DFT results

1. S_Pt in PtSi(011) (Si-terminated, site depth 4.0 Å), indexed with b < a < c: rev-vdW-DF2 perpendicular height of sulfur measured from the outermost atoms of the clean surface -4.08 Å, displacement Δr of S from its nominal lattice site 0.67 Å, shortest S–Si distance 2.24 Å, shortest S–Pt distance 2.46 Å, atoms-in-molecules (AIM) charge of sulfur -1.08 e, max. host atom displacement 0.28 Å
2. S in place of one Si atom 1.5 Å below the Si-terminated IrSi(011) surface, axes b < a < c, S relaxes off the site: rev-vdW-DF2 perpendicular height of sulfur measured from the outermost atoms of the clean surface 0.47 Å, displacement Δr of S from its nominal lattice site 2.01 Å, shortest S–Ir distance 2.33 Å, shortest S–Si distance 2.53 Å, atoms-in-molecules (AIM) charge of sulfur -0.39 e, max. host atom displacement 1.02 Å